Simulation summary

Formula  Space group  Case  Method  Remark  Result  experiment
Ta3W2  I4/mmm  Mo substituting for W, 1 in 10  TM  -  electronic DOS in a window of about ±0.4 eV centered on the Fermi energy 0.927 states/eV per atom  -
Fe5WSi4  P4/mmm  -  MACE-MPA-0 (machine-learned potential)  -  enthalpy of formation -0.40 eV per atom  -
Nb2V3Ru3  Cmmm  -  r²SCAN  -  electronic DOS in a window of about ±0.4 eV centered on the Fermi energy 0.902 states/eV per atom  -
TbFe2Si2  I4/mmm  neutral Tb vacancy, 25-atom host supercell, chemical potentials taken from the elemental phases  GGA-PBEsol  not the ground state  E_form 5.39 eV  -
MnSO4  Cmcm  -  BLYP+U  -  max. atomic spin moment m_s 4.667 Bohr magnetons  ordered moment 4.8 μB (orthorhombic, for Mn, 4.2 K)
Sn2SSe3  Pmn21  -  r2SCAN+D3(BJ)  doubtful  m_e* 0.33 m₀  -
Y3C2  R-3m  (11-20) face, 3.6 Å thin film  r²SCAN  -  work function φ 2.02 eV  -
Sr2Au  Pnnm  -  SevenNet-l3i5 (machine-learned potential)  without LO-TO splitting  top zone-centre optical mode 106 cm⁻¹  -
Bi2SSeI2  Pm  sheet, 2 layers  rVV10  -  m_e* 0.22 m₀  -
CuCdBi  F-43m  -  r²SCAN  -  electronic DOS in a window of about ±0.4 eV centered on the Fermi energy 0.334 states/eV per atom  -
thallium(I) nitrite  P3_121  (10-10) face, 11.1 Å thin film  r2SCAN+rVV10  doubtful: it includes the strain energy of another functional's geometry  surface formation energy 0.24 J/m²  -
WMo4S5Se5  Cm  -  SevenNet-0+D3(BJ) (machine-learned potential)  -  Hill-averaged shear modulus G_H 19.37 GPa; VRH Young's modulus 51.77 GPa; VRH Poisson's ratio 0.336  -
Rh3Zn  I4/mmm  neutral Zn vacancy, 32-atom simulation cell, Zn-rich chemical potentials  HSE  doubtful: it includes the strain energy of another functional's geometry  E_form 3.00 eV  -
Ta11TiSn2Pb2  C2  -  HSE  -  calculated band gap E_g 0.00 eV  -
Nb2W2Mo  Fmm2  (010) face, 6.8 Å thin film  r2SCAN+rVV10  -  surface formation energy 3.33 J/m²  -
InGaF6  R-3  (11-20) surface, 12.9 Å film  r²SCAN  -  CBM depth below vacuum 6.04 eV  -
Ru2CuO6  P42/mnm  neutral Cu vacancy, 36-atom cell  r²SCAN  -  average outward displacement of the defect's nearest neighbors 0.112 Å; maximum host-atom displacement 0.134 Å  -
Sr2NiF6  P-3m1  -  SCAN+rVV10  -  magnetization M 0.22 Bohr magnetons per atom  -
naquite (iron monosilicide)  -  Ir at the Si position, Ir doping level: 6.25%  r²SCAN  doubtful: the moment doesn't fit the electron count, so bands are partly filled on this k-mesh  total magnetization of the cell 22.74 Bohr magnetons; max. atomic spin moment m_s 2.379 Bohr magnetons  -
Al2C  P-3m1  Cd at the Al position, substitution level 1/18  HSE  doubtful: it includes the strain energy of another functional's geometry  energy of substitution 2.42 eV  -
SrCu2O2  Fddd  Se at the Cu position, substitution level 1/12  r²SCAN  doubtful: two programs disagree under PBEsol  lattice constant c 9.736 Å; volumetric strain based on volume per atom 3.133 %  -
PdSn6Bi2  P31m  -  HSE  -  electronic DOS in a window of about ±0.4 eV centered on the Fermi energy 0.384 states/eV per atom  -
Mg2ZnWO6  R3  Ga at the Mg position (site 2 of 2), substitution level 1/8  GGA-PBEsol  doubtful: the cell isn't fully relaxed  energy of substitution 3.26 eV  -
Ta4CrW3N4  I4mm  -  HSE  -  enthalpy of formation -0.72 eV per atom  -
Rh2ZnSn4  R-3m  (10-11) surface, 7.4 Å film  HSE  -  calculated band gap E_g 0.00 eV  -
Cs2MgCdSb2  P-4m2  -  r²SCAN  -  lattice parameter a 4.936 Å; lattice constant c 9.069 Å; crystal density 4.855 g/cm³; average nearest-neighbor distance 3.249 Å; Sb–neighbour distance averaged over the 4 closest atoms 2.965 Å  -
Sn3SeTe2  P-3m1  (11-20) face, 8.7 Å thin film  r²SCAN  -  CBM depth below vacuum 3.85 eV  -
FeIr5  P4/mmm  Mn substituting for Fe, 1 in 8  MACE-MPA-0 (machine-learned potential)  -  energy of substitution -0.38 eV  -
magnesium telluride  R-3m  2D sheet, 1 layer thick  PBEsol+D3(BJ)  -  CBM depth below vacuum 3.21 eV  -
CrRh6Ga  P4/mmm  -  r²SCAN  -  electronic DOS in a window of about ±0.4 eV centered on the Fermi energy 0.915 states/eV per atom; spin polarisation near the Fermi level 17.52 %; max. atomic spin moment m_s 2.331 Bohr magnetons  -
Y2NiZn  P4/mmm  (110) face, 7.2 Å thin film  HSE  -  work function φ 3.32 eV  -
Y4AuAsSe2  P2/m  -  GGA-PBEsol  -  electronic DOS in a window of about ±0.4 eV centered on the Fermi energy 0.516 states/eV per atom  -